Simulation summary

Formula  Symmetry  Case  Method  Net spin on the atom (in its Voronoi cell) [electrons]  Net s spin on the atom (in its PAW sphere) [electrons]  Net p spin on the atom (in its PAW sphere) [electrons]
diamond cubic Si  Fd-3m  Al on Si's site next to N on Si's site, charge -1, spin 1/2, about Cs symmetry, nucleus: Si with 4 Si at 2.36 Å, 5.87 Å from the atom with the most spin  HSE06  0.017  0.002  0.005